Simulation summary

crystal, case, functional, remark, result
clean (111) facet of Cu, "reaction RuO4 → RuO3* + O* at a full inhibitor layer of diethyl sulfide (bound by Et2S → C4H9S* + ½ H2; 2.7 per nm²), 10 Pa gas pressure, 1.48 nm² cell", transition-state theory on r²SCAN+rVV10, "not checked against measurements; from a constrained structure, not a true saddle; the inhibitors move aside, over an unknown barrier; the product can fall back, so it assumes a further step that takes 1 s; with estimated vibrations", "log10 of the net rate per site in s⁻¹ at 150 °C, ignoring competing reactions -4.6; log10 of the net rate per site in s⁻¹ at 250 °C, ignoring competing reactions -3.6; log10 of the net rate per site in s⁻¹ at 350 °C, ignoring competing reactions -2.9"
clean (0001) facet of Ru, "reaction [C4H9S]* + Ru(cymene)(chd) → [C4H9S]Ru(cymene)* + chd (Ru(cymene)(chd) = (1,3-cyclohexadiene)(p-cymene)ruthenium) at a full inhibitor layer of butanethiol (bound by BuSH → C4H9S* + ½ H2; 5.7 per nm²), 10 Pa gas pressure, 1.57 nm² cell", transition-state theory on r²SCAN+rVV10, "not checked against measurements; from a constrained structure, not a true saddle; the final products' energy is unknown; with estimated vibrations", "log10 of the net rate per site in s⁻¹ at 150 °C, ignoring competing reactions -88.4; log10 of the net rate per site in s⁻¹ at 250 °C, ignoring competing reactions -72.1; log10 of the net rate per site in s⁻¹ at 350 °C, ignoring competing reactions -60.9"
a-SiO₂ (4.1 OH/nm²), "reaction O-H* + Ta(NMe2)5 → O-Ta(NMe2)4* + HNMe2 (Ta(NMe2)5 = pentakis(dimethylamido)tantalum) at a full inhibitor layer of (dimethylamino)trimethylsilane (bound by SiMe3(NMe2) + H* → SiC3H9* + C2H7N; 2.8 per nm²), 10 Pa gas pressure, 1.45 nm² cell", transition-state theory on r²SCAN+rVV10, not checked against measurements; a higher saddle may lie on the way; one patch of a glass that a learned potential made; the slab has a lower form; with estimated vibrations, "log10 of the net rate per site in s⁻¹ at 150 °C, ignoring competing reactions -35.2; log10 of the net rate per site in s⁻¹ at 250 °C, ignoring competing reactions -29.3; log10 of the net rate per site in s⁻¹ at 350 °C, ignoring competing reactions -25.3"
clean (110) facet of W, "reaction Hf(NEtMe)4 → C12H31HfN4* + H* (by C-H scission; Hf(NEtMe)4 = tetrakis(ethylmethylamido)hafnium) at a full inhibitor layer of aniline (bound by aniline → C6H6N* + ½ H2; 2.0 per nm²), 10 Pa gas pressure, 1.48 nm² cell", transition-state theory on r²SCAN+rVV10, not checked against measurements; an unconfirmed saddle; assumes that the H is carried off; with estimated vibrations, "log10 of the net rate per site in s⁻¹ at 150 °C, ignoring competing reactions 2.0; log10 of the net rate per site in s⁻¹ at 250 °C, ignoring competing reactions 0.2; log10 of the net rate per site in s⁻¹ at 350 °C, ignoring competing reactions -1.0"
amorphous Si3N4 with 4.3 NH2 and 4.3 NH per nm², "reaction PH3 → PH2* + H* (with the H going to the surface's N, opening one of the surface's Si-N bonds), 1.16 nm² cell, gas at 10 Pa", transition-state theory on r²SCAN+rVV10, "this method missed its lab check on sticking probabilities; an unconfirmed saddle; its edge-sharing tetrahedra may be unusually reactive; one patch of a glass that a learned potential made; the product can fall back, so it assumes a further step that takes 1 s; the saddle may be that of another motion; the slab has a lower form; with estimated vibrations", "log10 of the net rate per site in s⁻¹ at 150 °C, ignoring competing reactions -13.0; log10 of the net rate per site in s⁻¹ at 250 °C, ignoring competing reactions -12.7; log10 of the net rate per site in s⁻¹ at 350 °C, ignoring competing reactions -12.5; log10 of the net rate per site in s⁻¹ at 450 °C, ignoring competing reactions -12.3"
amorphous Al2O3 with 7.2 OH per nm², "reaction butanal → butanal* (bound by its C and its O), 1.11 nm² cell, gas at 10 Pa", transition-state theory on ωB97M-V//r²SCAN+rVV10, "r2SCAN+rVV10 missed its lab check on sticking probabilities; includes a surface proton's move; one patch of a glass that a learned potential made; the product can fall back, so it assumes a further step that takes 1 s; the product is barely a minimum; the slab has a lower form; with estimated vibrations", "log10 of the net rate per site in s⁻¹ at 150 °C, ignoring competing reactions -9.2; log10 of the net rate per site in s⁻¹ at 250 °C, ignoring competing reactions -10.2; log10 of the net rate per site in s⁻¹ at 350 °C, ignoring competing reactions -11.0; log10 of the net rate per site in s⁻¹ at 450 °C, ignoring competing reactions -11.5"
hydroxyl-covered (1̄11) face of monoclinic-phase HfO₂ with 2.3 singly coordinated and 2.3 bridging OH species per nm², "reaction O-H* + Hf(NMe2)4 → O-Hf(NMe2)3* + HNMe2 (Hf(NMe2)4 = tetrakis(dimethylamido)hafnium), 10 Pa gas pressure, 1.31 nm² cell", transition-state theory on ωB97M-V//r²SCAN+rVV10, r2SCAN+rVV10 missed its lab check on sticking probabilities, "log10 of the net rate per site in s⁻¹ at 150 °C, ignoring competing reactions 4.1; log10 of the net rate per site in s⁻¹ at 250 °C, ignoring competing reactions 4.1; log10 of the net rate per site in s⁻¹ at 350 °C, ignoring competing reactions 4.0; log10 of the net rate per site in s⁻¹ at 450 °C, ignoring competing reactions 4.0"
"wurtzite-structure (B4) CoO(0001) with 5.7 bridging OH per nm², standing in for the native oxide of cobalt", "reaction [C5H7O2]* + Ru(tmm)(CO)3 → [C5H7O2]Ru(tmm)(CO)2* + CO (Ru(tmm)(CO)3 = tricarbonyl(trimethylenemethane)ruthenium) at a full inhibitor layer of acetylacetone (enol) (bound by Hacac + OH* → C5H7O2* + H2O; 2.8 per nm²), 10 Pa gas pressure, 1.40 nm² cell", transition-state theory on HSE06-D3(BJ)//r²SCAN+rVV10, "not checked against measurements; from a constrained structure, not a true saddle; other bonds change too; the final products' energy is unknown; with estimated vibrations", "log10 of the net rate per site in s⁻¹ at 150 °C, ignoring competing reactions -52.6; log10 of the net rate per site in s⁻¹ at 250 °C, ignoring competing reactions -42.7; log10 of the net rate per site in s⁻¹ at 350 °C, ignoring competing reactions -35.9"
a-Ta₂O₅ (4.7 OH/nm²), "reaction O-H* + Hf(NMe2)4 → O-Hf(NMe2)3* + HNMe2 (Hf(NMe2)4 = tetrakis(dimethylamido)hafnium) at a full inhibitor layer of butylphosphonic acid (bound by BuPO3H2 + OH* → PC4H10O3* + H2O; 4.7 per nm²), less one molecule per cell,, 10 Pa gas pressure, 1.27 nm² cell", transition-state theory on optB88-vdW//r²SCAN+rVV10, "not checked against measurements; a lower path may exist; from a constrained structure, not a true saddle; one patch of a glass that a learned potential made; the final products' energy is unknown; the reference layer relaxed to a lower form; the slab has a lower form; with estimated vibrations", "log10 of the net rate per site in s⁻¹ at 150 °C, ignoring competing reactions -53.3; log10 of the net rate per site in s⁻¹ at 250 °C, ignoring competing reactions -44.0; log10 of the net rate per site in s⁻¹ at 350 °C, ignoring competing reactions -37.6"
bare (100) face of TiN, "reaction Et2S2 → C2H5S* + C2H5S* (Et2S2 = diethyl disulfide), 10 Pa gas pressure, 1.16 nm² cell", transition-state theory on optB88-vdW//r²SCAN+rVV10, r2SCAN+rVV10 missed its lab check on sticking probabilities; an upper limit; no saddle was found, "log10 of the net rate per site in s⁻¹ at 150 °C, ignoring competing reactions 4.4; log10 of the net rate per site in s⁻¹ at 250 °C, ignoring competing reactions 4.3; log10 of the net rate per site in s⁻¹ at 350 °C, ignoring competing reactions 4.3; log10 of the net rate per site in s⁻¹ at 450 °C, ignoring competing reactions 4.2"
Si(100) (2×1) reconstructed surface with every dimer atom capped by one H, "reaction [C4H10O3P]* + Ru(tmm)(CO)3 → [C4H10O3P]Ru(tmm)(CO)2* + CO (Ru(tmm)(CO)3 = tricarbonyl(trimethylenemethane)ruthenium) at a full inhibitor layer of butylphosphonic acid (bound by BuPO3H2 + H* → PC4H10O3* + H2; 5.1 per nm²), 10 Pa gas pressure, 1.18 nm² cell", transition-state theory on rev-vdW-DF2//r²SCAN+rVV10, "not checked against measurements; from a constrained structure, not a true saddle; the final products' energy is unknown; with estimated vibrations", "log10 of the net rate per site in s⁻¹ at 150 °C, ignoring competing reactions -67.7; log10 of the net rate per site in s⁻¹ at 250 °C, ignoring competing reactions -54.6; log10 of the net rate per site in s⁻¹ at 350 °C, ignoring competing reactions -45.7"
amorphous WO3 with 4.1 OH per nm² (a model of tungsten's native oxide), "reaction O-H* + Ru(EtCp)2 → O-Ru(EtCp)* + EtCpH (Ru(EtCp)2 = bis(ethylcyclopentadienyl)ruthenium) at a full inhibitor layer of (dimethylamino)trimethylsilane (bound by SiMe3(NMe2) + H* → SiC3H9* + C2H7N; 2.7 per nm²), less one molecule per cell,, 1.46 nm² cell, gas at 10 Pa", transition-state theory on r²SCAN+rVV10, not checked against measurements; no saddle was found; one patch of a glass that a learned potential made; the products lie above the transition state; with estimated vibrations, "log10 of the net rate per site in s⁻¹ at 150 °C, ignoring competing reactions -24.0; log10 of the net rate per site in s⁻¹ at 250 °C, ignoring competing reactions -19.7; log10 of the net rate per site in s⁻¹ at 350 °C, ignoring competing reactions -16.8"
clean (110) facet of Mo, "reaction SiH2(NEt2)2 → C8H21N2Si* + H* (by C-H scission; SiH2(NEt2)2 = bis(diethylamino)silane) at a full inhibitor layer of butanethiol (bound by BuSH → C4H9S* + ½ H2; 5.9 per nm²), less one molecule per cell,, 10 Pa gas pressure, 1.54 nm² cell", transition-state theory on rev-vdW-DF2//r²SCAN+rVV10, not checked against measurements; an unconfirmed saddle; assumes that the H is carried off; with estimated vibrations, "log10 of the net rate per site in s⁻¹ at 150 °C, ignoring competing reactions -17.1; log10 of the net rate per site in s⁻¹ at 250 °C, ignoring competing reactions -14.5; log10 of the net rate per site in s⁻¹ at 350 °C, ignoring competing reactions -12.7"
OH-terminated a-MoO₃ (4.1 OH/nm²) as a model for molybdenum native oxide, "reaction [C2H3O2]* + HfCl4 → Cl* + [C2H3O2]HfCl3* at a full inhibitor layer of acetic acid (bound by AcOH + OH* → C2H3O2* + H2O; 4.1 per nm²), 10 Pa gas pressure, 1.46 nm² cell", transition-state theory on HSE06-D3(BJ)//r²SCAN+rVV10, "not checked against measurements; a lower path may exist; a structure isn't fully relaxed; a surface atom is drawn up, over an unknown barrier; from a constrained structure, not a true saddle; in the adsorbed product the ligand only bridges to the surface; one patch of a glass that a learned potential made; other bonds change too; the product can fall back, so it assumes a further step that takes 1 s; the reference layer relaxed to a lower form; with estimated vibrations", "log10 of the net rate per site in s⁻¹ at 150 °C, ignoring competing reactions -2.6; log10 of the net rate per site in s⁻¹ at 250 °C, ignoring competing reactions -4.8; log10 of the net rate per site in s⁻¹ at 350 °C, ignoring competing reactions -6.2"